Calculated properties

1. α-alumina (#167), nitrogen–carbon complex (N(O)–C(Al)), charge -1, spin 1/2, about C1 symmetry, nucleus: N with 1 C at 1.38 Å and 3 Al at 1.90 to 2.01 Å, part of the defect, 1.38 Å from the atom with the most spin: r²SCAN on HSE06 geometries (remark: this charge is never the stable one) quadrupolar coupling constant CQ for nitrogen-14 3.46 MHz, ∫(ρ↑ − ρ↓) dV over the atom's Voronoi cell 0.086 electrons
2. β-Si3N4 (P63/m), As on Si's site, charge -2, spin 1/2, about C1 symmetry, nucleus: N with 2 Si at 1.64 Å, 2.46 Å from the atom with the most spin: r²SCAN on HSE06 geometries (remark: this charge is never the stable one) quadrupolar coupling constant CQ for nitrogen-14 -1.47 MHz, ∫(ρ↑ − ρ↓) dV over the atom's Voronoi cell 0.135 electrons
3. zinc blende boron nitride, interstitial boron (Bᵢ), charge +2, spin 1/2, about C3v symmetry, nucleus: N with 4 B at 1.57 Å, 2.26 Å from the atom with the most spin: r²SCAN on HSE06 geometries (remark: this charge is never the stable one) quadrupolar coupling constant CQ for nitrogen-14 -0.32 MHz, ∫(ρ↑ − ρ↓) dV over the atom's Voronoi cell 0.013 electrons
4. gallium nitride, gallium-site vacancy (V(Ga)), charge -2, spin 1/2, about Cs symmetry, nucleus: N with 3 Ga at 1.92 to 1.93 Å, with the most spin: r²SCAN on HSE06 geometries quadrupolar coupling constant CQ for nitrogen-14 3.56 MHz, ∫(ρ↑ − ρ↓) dV over the atom's Voronoi cell 0.784 electrons
5. aluminum nitride, aluminum antisite on the nitrogen site (Al(N)), charge +1, spin 3/2, about C3v symmetry, nucleus: N with 4 Al at 1.86 to 1.91 Å, 3.19 Å from the atom with the most spin, mean of 6 alike: hybrid DFT (HSE06) (remark: the sign means little, as η is near 1) quadrupolar coupling constant CQ for nitrogen-14 -0.34 MHz, asymmetry of the EFG tensor 0.96
6. sinoite (disilicon dinitride oxide), oxygen antisite on the nitrogen site (O(N)), charge -2, spin 1/2, about C1 symmetry, nucleus: N with 3 Si at 1.71 to 1.82 Å, 1.82 Å from the atom with the most spin: r²SCAN on HSE06 geometries (remark: this charge is never the stable one) quadrupolar coupling constant CQ for nitrogen-14 -1.97 MHz, ∫(ρ↑ − ρ↓) dV over the atom's Voronoi cell 0.048 electrons
7. silicon, nitrogen–tin complex (Nᵢ–Sn(Si)), charge 0, spin 1/2, about Cs symmetry, nucleus: N with 3 Si at 1.73 to 1.76 Å, part of the defect, 1.73 Å from the atom with the most spin: r²SCAN on HSE06 geometries (remark: sensitive to the k-mesh) quadrupolar coupling constant CQ for nitrogen-14 -2.33 MHz, ∫(ρ↑ − ρ↓) dV over the atom's Voronoi cell 0.012 electrons
8. monoclinic hafnium oxide (#14), nitrogen at an interstitial site (Nᵢ), charge 0, spin 1/2, about C1 symmetry, nucleus: N with 1 O at 1.39 Å and 3 Hf at 2.19 to 2.77 Å, part of the defect and with the most spin: r²SCAN on HSE06 geometries quadrupolar coupling constant CQ for nitrogen-14 -6.20 MHz, ∫(ρ↑ − ρ↓) dV over the atom's Voronoi cell 0.696 electrons
9. ordered Hf₀.₅Zr₀.₅O₂ (#7), nitrogen at an interstitial site (Nᵢ), polar orthorhombic phase, Hf and Zr in alternate (001) planes, charge -2, spin 1/2, about C1 symmetry, nucleus: N with 1 O at 2.05 Å, 2 Zr at 2.11 to 2.27 Å and 2 Hf at 2.11 to 2.46 Å, part of the defect and with the most spin: r²SCAN on HSE06 geometries (remark: this charge is never the stable one) quadrupolar coupling constant CQ for nitrogen-14 4.60 MHz, ∫(ρ↑ − ρ↓) dV over the atom's Voronoi cell 0.630 electrons
10. IGZO (#10), nitrogen–lithium complex (N(O)–Li(Zn)), Ga and Zn ordered in rows, charge +1, spin 1/2, on the O site with 2 Ga and 2 Zn at a mean 2.03 Å, about C1 symmetry, nucleus: N with 1 O at 1.35 Å and 2 Ga at 1.90 to 2.10 Å, part of the defect and with the most spin: r²SCAN on HSE06 geometries (remark: this charge is never the stable one) quadrupolar coupling constant CQ for nitrogen-14 -4.65 MHz, ∫(ρ↑ − ρ↓) dV over the atom's Voronoi cell 0.505 electrons
11. 4H-silicon carbide, nitrogen at an interstitial site (Nᵢ), 4H polytype, charge +2, spin 1/2, about Cs symmetry, nucleus: N with 1 C at 1.27 Å and 2 Si at 1.84 Å, part of the defect and with the most spin: r²SCAN on HSE06 geometries quadrupolar coupling constant CQ for nitrogen-14 1.80 MHz, ∫(ρ↑ − ρ↓) dV over the atom's Voronoi cell 0.447 electrons